Formula, Case, Functional, Remark, Reactive adsorption energy from the gas (negative if exothermic) [eV]
"HCOOH adsorbed on Si(100)-(2×1), with one H on each dimer atom", "coverage 0.85 per nm², reacted: CH3O2 (with H from the surface, on Si)", r²SCAN+rVV10, not checked against measurements; other products may be lower, -1.14
atomic N adsorbed on α-cristobalite SiO2(101) with 2.4 OSiMe3 and 2.4 OH per nm², "coverage 0.61 per nm², reacted: CH3N (with CH3 from the surface, on Si)", ωB97M-V//r²SCAN+rVV10, not checked against measurements; one of several forms of this termination; other products may be lower, -3.50
CH2 adsorbed on OH-terminated amorphous HfO2 (6.7 OH nm⁻²), "coverage 0.84 per nm², reacted: CH3 (with H from the surface, on O)", HSE06-D3//r²SCAN+rVV10, "not checked against measurements; one small patch, and a learned potential made the glass; other products may be lower", -4.05